Computed values

Formula  Symmetry  Case  Functional  Remark  Result
ScRhGe(0 1 0)  Pnma, no. 62  6.2 Å film  PBEsol  -  near-Fermi-level density of states (DOS, window half-width ≈ 0.2 eV) 0.626 states/eV per atom
CaScTaIr₂(1 0 0)  I4̄m2, no. 119  8.7 Å film  r2SCAN+rVV10  -  near-Fermi-level density of states (DOS, window half-width ≈ 0.2 eV) 0.824 states/eV per atom
MnRhCoZn(1 1 0)  F4̄3m, no. 216  8.2 Å film  PBEsol  doubtful  near-Fermi-level density of states (DOS, window half-width ≈ 0.2 eV) 1.169 states/eV per atom; spin polarisation near the Fermi level 39.67 %; highest spin magnetic moment among all atomic sites 3.468 μB
Au2SnSb  R-3m  (11-20) surface, 6.1 Å film  LDA  -  near-Fermi-level density of states (DOS, window half-width ≈ 0.2 eV) 0.524 states/eV per atom
ZrPd₂Si₂  Cmc2₁, no. 36  -  r²SCAN  -  near-Fermi-level density of states (DOS, window half-width ≈ 0.2 eV) 0.367 states/eV per atom
TaZn₃(0001)  P6₃/mmc, no. 194  20.0 Å film  vdW-DF3-opt1  doubtful  near-Fermi-level density of states (DOS, window half-width ≈ 0.2 eV) 0.541 states/eV per atom
Ag2Te3  Immm  (001) surface, 9.9 Å film  HSE06  doubtful  near-Fermi-level density of states (DOS, window half-width ≈ 0.2 eV) 0.221 states/eV per atom
AuInSn  F-43m  -  HSE06  -  near-Fermi-level density of states (DOS, window half-width ≈ 0.2 eV) 0.295 states/eV per atom; average band velocity magnitude at EF 12.39 10⁵ m/s
Y₈Ti(1 0 0)  I4/mmm, no. 139  10.4 Å film  LDA  -  near-Fermi-level density of states (DOS, window half-width ≈ 0.2 eV) 1.958 states/eV per atom
Nb2W2Mo  Fmm2  (010) surface, 6.8 Å film  PBEsol  -  near-Fermi-level density of states (DOS, window half-width ≈ 0.2 eV) 1.002 states/eV per atom
Y₃AsS₂(1 0 0)  Immm, no. 71  5.9 Å film  HSE06  -  near-Fermi-level density of states (DOS, window half-width ≈ 0.2 eV) 0.282 states/eV per atom
Au₂In₂SnBi(112̄0)  R3m, no. 160  9.3 Å film  vdW-DF3-opt2  -  near-Fermi-level density of states (DOS, window half-width ≈ 0.2 eV) 0.528 states/eV per atom
In₅Se(0 1 0)  Cm, no. 8  3.8 Å film  LDA  doubtful: the cells may differ in a second way, such as a distortion that only some of them made, so their differences needn't come from the stated change  near-Fermi-level density of states (DOS, window half-width ≈ 0.2 eV) 0.620 states/eV per atom
BaSrPt₂Ga₂(112̄0)  P3̄m1, no. 164  6.5 Å film  PBEsol  -  near-Fermi-level density of states (DOS, window half-width ≈ 0.2 eV) 0.542 states/eV per atom
ScZrPtPd  -  thin (110)-oriented layer, about 9 Å thick, with Ni for the outermost Pd  HSE06  -  near-Fermi-level density of states (DOS, window half-width ≈ 0.2 eV) 0.581 states/eV per atom
Y₃PtAl₃Si₂  P6̄2m, no. 189  -  r²SCAN  -  near-Fermi-level density of states (DOS, window half-width ≈ 0.2 eV) 0.369 states/eV per atom; shear modulus (VRH average) 68.52 GPa; Young's modulus (Voigt–Reuss–Hill average) 169.0 GPa; C11 166.8 GPa; C12 70.61 GPa; C13 67.33 GPa
Ti₂CrCo(1 1 0)  P4/mmm, no. 123  8.4 Å film  r²SCAN  -  near-Fermi-level density of states (DOS, window half-width ≈ 0.2 eV) 0.802 states/eV per atom; spin polarisation near the Fermi level -25.50 %; highest spin magnetic moment among all atomic sites 3.121 μB
BaNiGa₂(0 0 1)  Cmcm, no. 63  10.6 Å film  PBEsol  -  near-Fermi-level density of states (DOS, window half-width ≈ 0.2 eV) 0.728 states/eV per atom
KRuO₃(101̄1)  R3̄m, no. 166  17.9 Å film  PBEsol  -  near-Fermi-level density of states (DOS, window half-width ≈ 0.2 eV) 0.487 states/eV per atom
FeCoSi  P6̄2m, no. 189  -  HISS  -  near-Fermi-level density of states (DOS, window half-width ≈ 0.2 eV) 0.243 states/eV per atom; spin polarisation near the Fermi level -5.24 %; highest spin magnetic moment among all atomic sites 2.760 μB
Si₂C(0 1 0)  P2/m, no. 10  7.7 Å film  BLYP  -  near-Fermi-level density of states (DOS, window half-width ≈ 0.2 eV) 0.290 states/eV per atom
NdAl2Ge2  P-3m1  (11-20) surface, 4.2 Å film  PBEsol+SOC  -  near-Fermi-level density of states (DOS, window half-width ≈ 0.2 eV) 1.304 states/eV per atom; highest spin magnetic moment among all atomic sites 3.183 μB; largest magnitude of the atomic orbital moment μL 1.978 μB
NiAuIn2  P-3m1  -  r²SCAN  -  near-Fermi-level density of states (DOS, window half-width ≈ 0.2 eV) 0.398 states/eV per atom; average band velocity magnitude at EF 8.996 10⁵ m/s
TaNi₂P₂(101̄1)  P3̄m1, no. 164  13.8 Å film  TM  -  near-Fermi-level density of states (DOS, window half-width ≈ 0.2 eV) 0.583 states/eV per atom
AgCu2  P-3m1  (11-20) surface, 6.7 Å film  rev-vdW-DF2  doubtful: the k-mesh, or the interpolation on it, may be too coarse  near-Fermi-level density of states (DOS, window half-width ≈ 0.2 eV) 0.257 states/eV per atom
Sr₂YS₃  P3̄m1, no. 164  -  r2SCAN+D3(BJ)  -  near-Fermi-level density of states (DOS, window half-width ≈ 0.2 eV) 0.244 states/eV per atom
Sc₅GeSe₅(1 0 0)  C2/m, no. 12  17.1 Å film  TM  -  near-Fermi-level density of states (DOS, window half-width ≈ 0.2 eV) 0.353 states/eV per atom
Ra2Sn  Fm-3m  (111) surface, 4.9 Å film  WC  -  near-Fermi-level density of states (DOS, window half-width ≈ 0.2 eV) 0.918 states/eV per atom
Rh₃Pd  I4/mmm, no. 139  -  TASK  -  near-Fermi-level density of states (DOS, window half-width ≈ 0.2 eV) 1.463 states/eV per atom; average band velocity magnitude at EF 3.645 10⁵ m/s
TiNbWAl  P4mm  (110) surface, 11.5 Å film  r2SCAN+D3(BJ)-ATM  -  near-Fermi-level density of states (DOS, window half-width ≈ 0.2 eV) 0.683 states/eV per atom
Y4SnC2Bi  P-6m2  -  HSE06  -  near-Fermi-level density of states (DOS, window half-width ≈ 0.2 eV) 0.295 states/eV per atom
Au3Cu2  C2/m  (001) surface, 13.4 Å film  vdW-DF-cx  -  near-Fermi-level density of states (DOS, window half-width ≈ 0.2 eV) 0.311 states/eV per atom